DFT results

Crystal, Space group, Method, Remark, net spin moment [Bohr magnetons per atom]
Li2In3, P4/m, PBEsol, -, 0.0
Ni2Al2O5, C2/m, r2SCAN, -, 0.0
Tl2Ba3O5Br2, No. 139, r2SCAN, -, 0.0
thorium platinum germanide (ThPtGe), No. 186, PBE, -, 0.0
sodium silver mercury fluoride (Na4AgHgF8), No. 139, r2SCAN, -, 0.0
Cs2BeSiS4, No. 44, PBE, -, 0.0
lithium uranium phosphide (Li8UP), No. 63, r2SCAN, the magnetic order is undecided, 0.3
lanthanum boride (LaB4), No. 127, PBE, -, 0.0
NaMn2AsTe, No. 99, r2SCAN, -, 0.0
strontium hafnium nitride (SrHfN2), No. 129, r2SCAN, -, 0.0
lanthanum chromium boride (LaCr2B6), No. 71, PBE, -, 0.0
barium gallium niobium oxide (Ba2GaNbO6), No. 225, r²SCANh, -, 0.0
cesium lutetium magnesium chloride (Cs3Lu2Mg2Cl13), No. 5, r²SCAN+rVV10, -, 0.0
SrAl2O4, C2, r2SCAN, -, 0.0
hexagonal Ni2In, No. 194, PBE, -, 0.0
GdRhC6, R-3m, r2SCAN, -, 0.0
Ta3Os9Si3B2, No. 189, r2SCAN, -, 0.0
Lu-Ni compound Lu7Ni2, No. 15, PBE, -, 0.0
cesium sodium vanadium oxide (Cs2NaVO4), No. 11, r²SCAN+rVV10, -, 0.0
Cu5Zn2O8, Immm, r2SCAN, -, 0.1
strontium yttrium tantalum oxide (Sr2YTaO6), No. 14, PBE, -, 0.0
technetium manganese phosphide (TcMnP), No. 62, r2SCAN, -, 0.0
sodium bismuth aluminum fluoride (Na2Bi2Al3F17), No. 12, r²SCAN+rVV10, -, 0.0
Ti-Fe-Ga compound TiFe6Ga6, No. 12, r2SCAN, -, 1.0
Sb4Te3, No. 166, PBE, -, 0.0
HgSiF6, R-3, r²SCAN+rVV10, -, 0.0
lithium nickel oxide (LiNi2O4), No. 227, r2SCAN, the magnetic order is undecided, 0.0
manganese copper phosphide (MnCuP), No. 93, HSE06, -, 0.0
potassium gallium ruthenium oxide (KGaRuO4), No. 5, PBE, -, 0.0
OH2I3Cl, No. 4, r²SCAN+D4, -, 0.0
titanium vanadium boride (TiV2B2), No. 65, r2SCAN, -, 0.0
Cs3W5S10F3, No. 2, r²SCAN+rVV10, -, 0.0